Simulation summary

| Formula | Space group | Theory | Mean density of states in a window of roughly ±0.2 eV centred on EF [states/eV per atom] |
|---|---|---|---|
| V6PdSi | No. 200 | MS-B86bl | 1.610 |